With HSE06+BSE, we obtain for orthorhombic magnesium silicon nitride (Pna2_1) ((100) in-plane biaxial strain of +0.75%) a n(589 nm) with excitonic effects of 2.149.
Calculations on ordered MgAl0.5Ga1.5O4 (R-3m) (applied [11-20]–[1-100] shear of +1.5%) with r2SCAN+D4 yield a mean electronic dielectric constant ε∞ of 3.300 and a directionally averaged long-wavelength refractive index of 1.817.
With DFT-HSE06, we obtain for K1 Li1 Se4 Ta1 Tl1 (I222) a computed lowest direct bandgap of 2.869 eV and a harmonic average of the effective mass of holes over crystal directions of 1.012 m_e.
With DFT-r2SCAN, we obtain for Ca2 Pd1 Rh3 (R-3m) (at the lattice parameters of Ca2Rh3Ni) a density of electronic states g(E) within roughly 0.2 eV on either side of the Fermi level of 0.664 states/eV per atom.
With rev-vdW-DF2, we obtain for Ga3AlP2Bi2 (R3m) (remark: doubtful: it includes the strain energy of another functional's geometry) an enthalpy of formation of -0.07 eV per atom.
With DFT-PBEsol, we obtain for Al1 Hf1 Ni6 (P-6m2) a stiffness matrix element C33 of 347.4 GPa, a stiffness matrix element C44 of 60.36 GPa, a VRH Poisson's ratio of 0.340, a polycrystalline longitudinal elastic wave velocity vl of 5.472 km s⁻¹, a polycrystalline transverse sound velocity of 2.692 km s⁻¹ and a Debye temperature from elastic wave velocities of 395.8 K.
With DFT-r2SCAN, we obtain for Ag1 Cl4 In1 (I-4) (P = 3 GPa) a static dielectric constant ε0 of 5.9.
With r2SCAN+rVV10, we obtain for Pd1 Sc1 Si1 (P-62m) an enthalpy of formation of -1.03 eV per atom.